[r2SCAN] Pu4BiN3 in Pm-3m: formation energy from the elements = -0.48 eV atom⁻¹
[LDA] AlCuPt in Imma, #74 (remark: doubtful: it includes the strain energy of another functional's geometry): formation energy from the elements = -0.44 eV atom⁻¹
[PBEsol] B2CdO4 in I4/m, #87: mean atomic volume = 10.3 Å³ per atom
[TM] La2ZnSi in P4/mmm (remark: doubtful): density of states within about 0.2 eV of the Fermi energy = 0.531 states/eV per atom
[PBEsol] CdMnNi6 in P-6m2, #187: mean atomic volume = 11.7 Å³ per atom
[HSE06] ordered Zn0.2Hg0.8S in P3m1, #156: theoretical band-gap energy = 0.67 eV
[PBEsol] Fe4Ta4TiV3 in P2/m, #10: formation energy from the elements = -0.24 eV atom⁻¹
[HSE06] HgCd3Se3Te in P3m1, on the lattice of HgZn3Se3Te: theoretical direct band gap = 0.653 eV